compound  space group  functional  N(E_F) [per eV per atom]
Ca₆SbSi₂  Immm  DFT (r2SCAN)  0.34
intermetallic HfPt₄Al₃  R3̄m  DFT (r2SCAN)  0.31
intermetallic MgHfIrPt  I4̄m2  DFT (r2SCAN)  0.23
iron copper antimonide Fe₃CuSb₁₂  R3̄  DFT (r2SCAN)  0.016